DFT results

rock-salt CaO with 8 Ba for Ca in 16 formula units, one quasi-random cell, stress-free, space group P1 by DD-PBE0 on r2SCAN+rVV10 geometries (remark: not checked against measurements) => calculated E_gap 4.53 eV
amorphous In-Ga-Zn oxide (In:Ga:Zn = 3:1:1), In atom (bonded to 6 O; 3.58 Å from the defect) at interstitial H (charge -1; as H on metal; nearest metals In at 1.9 Å, In at 1.9 Å, Ga at 3.2 Å, Ga at 3.3 Å and Ga at 3.3 Å) by r2SCAN (remark: not checked against measurements; a learned potential made the glass; usually not the lowest form at this charge; without the cell's charged background, about 0.2 eV higher per unit of positive charge; with the core hole its sign may differ) => initial-state In 1s binding energy relative to the average for indium in the defect-free film -0.34 eV, initial-state In 1s core-level binding energy shift relative to the same atom in the defect-free structure -0.11 eV
Mo₃Si in Pm-3n, Cr₃Si prototype, fully relaxed shear in the (001)[010] slip system by RPBE (remark: the same calculation in r2SCAN missed its lab check; in r2SCAN an instability sets in before the peak) => ideal shear strength (first maximum of the true stress) 21.5 GPa
α-quartz GeO2 in P3121, B migration by the interstitial mechanism, path: the lowest for long-range travel along one line, charge +3 by PBEsol (remark: depends on the cell's size; a rival form or path lies close; not checked against measurements) => ΔP_min, lowest principal value of the transition-state elastic dipole tensor less the orientational average of the ground-state one (P > 0 for expansion) -4.8 eV, middle eigenvalue of ΔP = P_saddle − ⟨P_ground state⟩, with ⟨ ⟩ the average over orientations (positive for lattice expansion) -0.3 eV, highest principal value of the activation elastic dipole tensor (saddle point minus orientation-averaged ground state, positive for expansion) 4.0 eV
non-polar Pbcn phase of HfO₂ with 6.25% of the cations replaced by Ba and 6.25% by Mo, zero pressure, one Hf₂₈Ba₂Mo₂O₆₄ SQS by r2SCAN (remark: not checked against measurements) => min(apc, bpc, cpc) 4.960 Å, pseudocubic lattice parameter bpc, with apc ≤ bpc ≤ cpc 5.225 Å, pseudocubic long-axis length 5.750 Å
Si-H bond cleavage in Si(SiH₃)(SnH₃)(OH)-H (SiGeSn cluster model) by aqueous HF₂⁻, with 3 extra explicit water molecules and 1 M etchant, via an associative route by B3LYP-D4/C-PCM (remark: this method missed its lab check) => free energy rise between the two structures that determine the ωB97M-V barrier (25 °C) 71.6 kJ mol⁻¹
clean AlN(10-10), surface Al atom (bonded to 3 N, and to Si of the adsorbate; 0.1 Å above the adsorbate-free surface's top heavy atom) beside the adsorbed product of the step Si2Cl6 → SiCl3* + SiCl3* (SiCl3 = trichlorosilyl), coverage 1.08 × 10¹⁴ cm⁻² by HSE06 ΔSCF on r2SCAN+rVV10 geometries (remark: its lab check passed, but had no case like this; its calibration, in a metal, may not carry over; the product may have lower forms) => Al 2p3/2 BE (vs. E_vac of the adsorbate-free surface, one-point calibration to experiment) 78.74 eV
gas-phase dissociative ionization e⁻ + Nb(SiMe3)Cl4 → NbCl4 + SiMe3⁺ + 2 e⁻ by r2SCAN-D4//ωB97X-D3(BJ) (remark: not checked against measurements) => Eth (thermochemical, 0 K) 7.83 eV